First-principles data

We ran r²SCAN+rVV10 on K2Li3I5 (space group C2/m) and found that its mean Bader charge on potassium atoms is 0.84 e, its mean Bader charge on lithium atoms is 0.90 e and its mean Bader charge on iodine atoms is -0.87 e. When Mo₂NaO₈Pu (space group I4̄, tetragonal) is calculated with r²SCAN+U, the mean Bader charge on sodium atoms is 0.90 e, the mean Bader charge on plutonium atoms is 2.29 e, the mean Bader charge on molybdenum atoms is 2.79 e and the mean Bader charge on oxygen atoms is -1.10 e. We ran r²SCAN on Ca₉Sn₅ (space group R3̄, rhombohedral) and found that its mean Bader charge on calcium atoms is 1.33 e and its mean Bader charge on tin atoms is -2.39 e. When ordered SrPt₂In₀.₅Al₁.₅ (space group P4̄m2, tetragonal) is calculated with r²SCAN, the mean Bader charge on strontium atoms is 1.43 e, the mean Bader charge on platinum atoms is -2.17 e, the mean Bader charge on indium atoms is 0.48 e and the mean Bader charge on aluminum atoms is 1.77 e. We ran r²SCAN on NiRuSb₂Zr₂ (space group I4̄2d, tetragonal) and found that its mean Bader charge on zirconium atoms is 1.57 e, its mean Bader charge on nickel atoms is -0.88 e, its mean Bader charge on ruthenium atoms is -1.27 e and its mean Bader charge on antimony atoms is -0.50 e. When Br₈FeLi₆ (space group I4/mmm, tetragonal) is calculated with r²SCAN+U, the mean Bader charge on lithium atoms is 0.91 e, the mean Bader charge on iron atoms is 1.25 e and the mean Bader charge on bromine atoms is -0.84 e. When IrO₄Rh (space group I4₁md, tetragonal) is calculated with r²SCAN, the mean Bader charge on rhodium atoms is 1.63 e, the mean Bader charge on iridium atoms is 1.96 e and the mean Bader charge on oxygen atoms is -0.90 e. When Cl₆GaIn₂Np (space group R3, rhombohedral) is calculated with r²SCAN+U, the mean Bader charge on indium atoms is 0.81 e, the mean Bader charge on gallium atoms is 0.77 e, the mean Bader charge on neptunium atoms is 2.10 e and the mean Bader charge on chlorine atoms is -0.75 e. We ran r²SCAN on LaPt2GaGe (space group P4/nmm) and found that its mean Bader charge on lanthanum atoms is 1.67 e, its mean Bader charge on platinum atoms is -1.19 e, its mean Bader charge on gallium atoms is 0.41 e and its mean Bader charge on germanium atoms is 0.30 e. When CoLa₂O₆Sn (space group P2₁/c, monoclinic) is calculated with r²SCAN+U, the mean Bader charge on lanthanum atoms is 2.16 e, the mean Bader charge on cobalt atoms is 1.40 e, the mean Bader charge on tin atoms is 2.51 e and the mean Bader charge on oxygen atoms is -1.37 e. We ran r²SCAN on RuSiZn₂ (space group P6₃/mmc, hexagonal) and found that its mean Bader charge on ruthenium atoms is -1.53 e, its mean Bader charge on zinc atoms is 0.31 e and its mean Bader charge on silicon atoms is 0.90 e. When V2CrMn3 (space group P4/mmm) is calculated with r²SCAN, the mean Bader charge on vanadium atoms is 0.55 e, the mean Bader charge on chromium atoms is 0.18 e and the mean Bader charge on manganese atoms is -0.43 e.